Calculated properties

Q: What does SevenNet-0+D3(BJ) (machine-learned potential) give for wurtzite cadmium(II) telluride?
A: The second-order elastic constant C44 is 7.33 GPa, the Hill-averaged Poisson ratio is 0.403, the vL (polycrystal) is 2.981 km/s, the shear sound speed (polycrystalline) is 1.199 km/s and the θD from the mean sound velocity is 123.8 K.
As measured, CdTe (F-43m) has a Debye temperature of 164 K (from elastic constants). As measured, CdTe (zincblende, F-43m) has a Poisson's ratio of 0.41, a longitudinal speed of sound of 3.35 km/s and a transverse speed of sound of 1.7 km/s (300 K).

Task: estimate the PBEsol result for Sn2HfTiO6 in Amm2 (on the lattice of Pb2HfTiO6) (remark: without LO-TO splitting).
Answer: ω_max(Γ) 705 cm-1

Task: estimate the PBE0@PBE result for Au₂WS₄ in P4̄2m, tetragonal.
Answer: calculated Eg (direct) 2.367 eV

Q: What does revPBE+D3(BJ) give for aluminium nitride (+0.5% biaxial strain in the (10-10) plane)?
A: The electron effective mass m* is 0.32 mₑ.

Task: estimate the SevenNet-0 (machine-learned potential) result for Sb₂Ga₂PAs₃ in Cm, monoclinic.
Answer: volume 25 Å³ per atom

Task: estimate the PBE result for silicon dioxide in C2/c, monoclinic.
Answer: unit-cell edge length a 8.961 Å, b-axis length 5.021 Å, unit cell dimension c 8.951 Å, crystallographic density Dx 2.133 g cm⁻³, average nearest-neighbor distance 1.620 Å and lattice parameter β (conventional cell) 111.7 deg
When SiO2 (amorphous, fused quartz fiber) is measured, the density is 2.2 g/cm³.

Q: What does r²SCAN give for In₃AlSb₂As₂ in C2, monoclinic?
A: The ΔHf is -0.3 eV atom⁻¹.

Task: estimate the HSE03 result for AlGa₅As₆ in Cm, monoclinic.
Answer: calculated energy gap 1.0 eV

Task: estimate the PBEsol+D3(BJ) result for Mg₂Cd₂S₃Se in Cmmm, orthorhombic (+2% biaxial strain in the (010) plane, other dimensions held) (remark: without LO-TO splitting).
Answer: ω_max(Γ) 291 cm-1

Q: What does PBEsol give for copper zinc tin selenide in I4̄2m, tetragonal (-1.6% biaxial strain in the (110) plane)?
A: The strain energy per atom is 4.180 meV per atom and the half-trace of the in-plane stress tensor (compression negative) is -1.790 GPa.

Task: estimate the r²SCAN result for MgCdS₂ in R3̄m, rhombohedral (at 8 GPa).
Answer: relative change in volume ΔV/V0 -7.869 %

Task: estimate the PET-OMat-S (machine-learned potential) result for CaTiCo₁₀ in P6/mmm, hexagonal.
Answer: wavenumber of the lowest-lying optical phonon at the Brillouin zone centre (negative if imaginary) 35.07 cm-1